1. ScHfTe<sub>4</sub> (space group P2/m), nanosheet, N = 3 layers: LDA (VWN) average DOS within approximately ±0.2 eV of the Fermi level 0.366 states/eV per atom
2. Pb<sub>3</sub>Cd<sub>3</sub>S<sub>4</sub>Se<sub>2</sub> (space group Cm), neutral vacant cadmium site (next to 4 S), relative to the pure elements, supercell of 36 atoms: LDA E<sub>f</sub> 1.96 eV
3. Ni<sub>7</sub>Cu<sub>2</sub> (space group P-31m), (11-20) slab, 8.5 Å slab: HSEsol calculated electronic band gap 0.00 eV
4. Ni<sub>2</sub>Cu<sub>5</sub>Al (space group Pbam), neutral vacant copper site (site 3 of 3), relative to the pure elements, supercell of 32 atoms: r2SCAN E<sub>f</sub> 1.28 eV